Simulation summary

| formula | space group | case | functional | remark | result |
|---|---|---|---|---|---|
| the reaction 13/3 Ni2Al3(s) + Ni(dmap)2(g) → 2/3 Al2O3(s) + 29/3 NiAl(s) + 2 AlN(s) + 4 C(s) + 6 CH4(g) | - | dmap: 1-dimethylamino-2-propoxide | rev-vdW-DF2 | this method missed its lab check, putting depositions too far uphill | E_elec(products) − E_elec(reactants) -15.43 eV; reaction free energy at 200 °C with each gas at 1 bar -19.27 eV; reaction free energy at 300 °C with each gas at 1 bar -19.95 eV; reaction free energy at 400 °C with each gas at 1 bar -20.61 eV |
| HfO2 | Pca21 | Si on Hf's site next to Si on Hf's site, charge +1, spin 1/2, about C1 symmetry, nucleus: Si with 4 O at 1.64 to 1.67 Å, part of the defect, 2.84 Å from the atom with the most spin | r²SCAN on HSE06 geometries | a lower, rearranged state exists; the electron may be partly the host's own | net unpaired spin inside the atomic Voronoi polyhedron -0.004 electrons |
| initially bare MgO(100), then modified (O replaced by 2 F: 8.5 per nm²) | - | recoil ejection of MgF from the surface, kick along the outward normal to the group MgF as a whole with ligands that it shared with its neighbours, which has 3 Mg-F, 1 Mg-O and 1 F-Mg bonds to the surface and whose Mg is outermost, 1.41 nm² cell at 0 K | r2SCAN | not checked against measurements | energy cost of removing a neutral MgF group with both fragment and surface held rigid 10.10 eV |
| baddeleyite (ZrO2) | - | complex of a C atom occupying an O lattice site and a N atom occupying an O lattice site, charge +2, spin 1/2, on the O site with 3 Zr at a mean 2.09 Å and the O site with 3 Zr at a mean 2.09 Å, about C1 symmetry, nucleus: O with 4 Zr at 2.13 to 2.29 Å, 2.61 Å from the atom with the most spin | PBEsol on HSE06 geometries | - | ¹⁷O isotropic hyperfine coupling constant -10.3 MHz; electron–nuclear dipolar coupling constant T for ¹⁷O (A∥ = A_iso + 2T) -2.49 MHz; nuclear quadrupole coupling constant of ¹⁷O -0.92 MHz; net unpaired spin inside the atomic Voronoi polyhedron 0.021 electrons |
| the reaction Si2H6* → 2 SiH3* on Si-terminated CoSi2(111) precovered with 9.9 Cl per nm² | - | 1.12 nm² cell | r²SCAN+rVV10//rev-vdW-DF2 | the same calculation in rev-vdW-DF2 missed its lab check on clean surfaces' barriers; the surface itself rearranges; the layer rearranges into a lower form than its reference; an adsorbed state may be short-lived; the layer has a lower arrangement that the search missed; the layer rearranges into a higher form than its reference, and a lower one may exist; may include a further rebuilding of the surface; no saddle, and the path may rise further | energy of the highest point on the proposed reaction path with respect to the isolated adsorbed products 2.39 eV |
| one adsorbed hafnium atom at a step with a triangular microfacet (B type) on the (111) surface of platinum | - | - | PBEsol | the adatom is metastable, as it's lower once it enters or rearranges the surface | nearest-neighbor Pt distance at the step foot 2.55 angstrom; Bader charge at the foot of the step 1.66 e; Hirshfeld local magnetic moment magnitude at the bottom of the step 0.00 Bohr magnetons |
| deprotonation of [WOF(OH)2(H2O)2] in water to give [WOF(OH)3]⁻, H2O and H⁺ | - | - | r²SCAN-D4/SMD//B3LYP-D4 with 12 explicit outer waters | the same calculation in ωB97M-V/SMD missed its lab check; the method's mean absolute error on like measurements is 2.6 log units | dissociation constant (pKa, 25 °C) 4.5 |
| gas-phase ion-pair formation e⁻ + W(CO)4(PMe3) → W(CO)3(PMe3)⁻ + CO⁺ + e⁻ | - | - | PBE0-D3(BJ)//ωB97X-D3(BJ) | not checked against measurements | thermochemical threshold at 0 K 14.75 eV |
| NH2/NH-terminated β-Si3N4(0001) (6.0 NH2/nm², 6.0 NH/nm²) | - | etch step (*N)2(*NH)Si(CH3) + H2O(g) → (*N)2(*NH)Si(OH) + CH4(g) (H2O replacing CH3), 1.50 nm² cell | RPBE//r²SCAN+rVV10 | not checked against measurements | energy change on adsorption of the intact reactant (negative if bound) -0.07 eV; energy of the separated products relative to the separated reactants -1.55 eV; reaction energy before product desorption (relative to isolated reactants) -1.46 eV; desorption energy of the gas-phase product -0.10 eV |
| an adlayer of CH3 on Ir(100) | - | 1.19 nm² cell | r²SCAN+rVV10//rev-vdW-DF2 | a forced packing, past saturation | mean adsorption energy per adsorbate at 10.9 per nm² (negative values mean binding) -1.90 eV; mean adsorption energy per adsorbate at 11.8 per nm² (negative values mean binding) -1.71 eV |
| Cu(111) (clean) | - | band of the wag of CH2 bonded to C and S (mixed with the rock of CH3 bonded to C; one mode per cell) at the reacting site after the step EtSH → SEt* + H* (EtSH dissociates at a bond to H), 0.9 nm² cell | r²SCAN+rVV10 | not checked against measurements; the product may have lower forms | infrared intensity per cell for polarization perpendicular to the surface 11 km/mol |
| indium gallium oxide (amorphous, 1 In per 5 Ga) | - | O atom (bonded to 3 Ga; 3.62 Å from the defect) at an O vacancy holding one H (charge +1; as H on metal; the missing O was bonded to 1 In and 2 Ga; nearest metals Ga at 1.6 Å, Ga at 2.0 Å, In at 2.5 Å, Ga at 3.3 Å and Ga at 3.6 Å) | HSE06 on r²SCAN geometries | such values missed their lab check; a learned potential made the glass | ¹⁷O quadrupole coupling constant (C_Q) 5.64 MHz |
| sapphire (Al2O3) | - | complex of a Cl atom occupying an O lattice site and a Zn atom occupying an Al lattice site, charge +1, spin 1/2, about C1 symmetry, nucleus: Al with 5 O at 1.78 to 2.03 Å and 1 Cl at 2.25 Å, 2.03 Å from the atom with the most spin | HSE06 | - | net unpaired spin inside the atomic Voronoi polyhedron -0.005 electrons; s-projected spin magnetization within the atom's PAW sphere -0.001 electrons; site-projected net spin of p character (PAW sphere) -0.003 electrons; N_d↑ − N_d↓ in the atom's PAW sphere -0.001 electrons |
| InMe3 adsorbed on GaN(10-10), with one F on each top Ga and one H on each top N | - | coverage 1.01 per nm², intact | HSE06-D3//r²SCAN+rVV10 | not checked against measurements; at best metastable, as a reacted form is lower in r2SCAN+rVV10 | binding energy to the surface (negative if bound) -0.93 eV |
| 3C-SiC | F-43m | Cl on C's site, charge +2, 1 unpaired electron, no free-carrier scattering, 1e20 defects/cm³ | PBEsol (partly with r²SCAN force constants) + T-matrix and Boltzmann transport | the same calculation in r2SCAN missed its lab check on dopants that give free carriers; leaves out scattering by the defect's spin or reorientation; may not be converged in the phonon mesh; from a small supercell, whose images affect the defect strongly | phonon thermal conductivity at 300 K with the defect's mass mismatch but unchanged force constants 350 W/mK |
| cubic Sc2O3 | Ia-3, cubic | complex of an Al atom occupying a Sc lattice site and a Sc monovacancy, in its lowest form at each charge | r2SCAN | the pair may not be bound; not checked against measurements | relaxation volume ΔV_rel of the -3 charge state, Fermi energy at the valence band edge 1.8 Å³; V_rel (q = -3, E_F = CBM) -2.2 Å³; min. slope of formation energy vs. (001) biaxial tensile strain across orientational variants of the defect, q = -3, E_F = VBM -31 meV/%; max. slope of formation energy vs. (001) biaxial tensile strain across orientational variants of the defect, q = -3, E_F = VBM -17 meV/%; strain sensitivity of the defect formation energy under [110] uniaxial tensile stress, signed minimum over orientations (q = -3, Fermi level at VBM) -60 meV/%; max. dE_f/dε over orientations (uniaxial stress ∥ [110], tensile ε > 0, q = -3, E_F = E_VBM) 37 meV/% |
| the aqueous cleavage of the In-N bond of InF2(H2O)-NHIn(OH)2(H2O) (a cluster model of InN) by F⁻ | - | 3 further explicit waters, etchant at 1 mol/L, a path on which the metal first binds the new group | ωB97M-V/C-PCM//B3LYP-D4 | this method missed its lab check; includes the metal's uptake of water; the metal may hold too few waters; forms with a further bridge, which can be much lower, were left out | Gibbs free energy of association of the separated reactants into the reactant complex at 25 °C -80.8 kJ/mol; Gibbs energy of activation Δ‡G for TS1 measured from the isolated reactants (formation of the In-F bond, 25 °C) -41.9 kJ/mol; relative Gibbs energy ΔG of the intermediate (bond uncleaved, incoming non-water group bound to the metal, 25 °C, separated reactants as zero) -92.1 kJ/mol; free energy of the second transition state (In–N bond breaking) relative to the isolated reactants at 25 °C -13.3 kJ/mol; Gibbs free energy of the product complex relative to the separated reactants at 25 °C -93.1 kJ/mol |
| CO2* → CO* + O* on Ru(10-15) at a CO precoverage of 8.9 nm⁻² | - | 1.35 nm² cell | RPBE//rev-vdW-DF2 | the layer rearranges into a higher form than its reference, and a lower one may exist; the search may have missed a lower arrangement of the layer; the reactant is unbound in this method, so this means little | activation energy (E_a) relative to the adsorbed reactant state 0.70 eV |
| Co | P63/mmc, hexagonal | in uniaxial strain normal to (0001), lateral lattice held | PBEsol | past the first instability in PBEsol | frequency of the softest non-translational phonon mode in a small supercell under 12% tensile strain (negative values denote imaginary modes) -1.53 THz; frequency of the softest non-translational phonon mode in a small supercell under 18% tensile strain (negative values denote imaginary modes) -3.19 THz |
| reaction 2 MoOCl4(g) + 2 SiH4(g) → MoSi2(s) + MoO2Cl2(g) + 3 Cl2(g) + 4 H2(g) | - | - | r²SCAN+rVV10//rev-vdW-DF2 | this method missed its lab check, putting depositions too far uphill | E_elec(products) − E_elec(reactants) 4.98 eV; reaction free energy at 200 °C with each gas at 1 bar 2.63 eV; reaction free energy at 300 °C with each gas at 1 bar 2.18 eV; reaction free energy at 400 °C with each gas at 1 bar 1.72 eV |
| bcc-Mo Σ17(530)[001] STGB (solute: Al) | - | 1.15 solute atoms per nm² | PBEsol | the same calculation in r2SCAN missed its lab check | most negative segregation energy among the sites, from the most stable site in bulk Mo (negative = attractive) -0.11 eV |
| rutile SnO2 | P42/mnm, tetragonal | Pd atom occupying a Sn lattice site, charge -1, spin 1/2, about C2h symmetry, nucleus: Sn with 6 O at 2.05 to 2.08 Å, 3.69 Å from the atom with the most spin, mean of 4 alike | DD-PBE0 on HSE06 geometries | - | net unpaired spin inside the atomic Voronoi polyhedron 0.001 electrons |
| GeF4⁻ formation through loss of neutral PH3 in DEA to gaseous GeF4(PH3) | - | - | CCSD(T)//ωB97X-D3(BJ) | not checked against measurements | thermochemical threshold at 0 K -1.23 eV |
| second transition state in the aqueous cleavage of the Si-O bond of SiF3-OGa(OH)2(H2O) (a cluster model of a silicate of Ga) by F⁻ | - | 3 further explicit waters, etchant at 1 mol/L, associative path; at this point: H transfer | ωB97M-V/SMD//B3LYP-D4 | - | Si-O WBO (bond to leaving group) 0.66; IAO atomic charge at the Si centre 2.06 e; intrinsic atomic orbital (IAO) charge of the departing oxygen -0.91 e |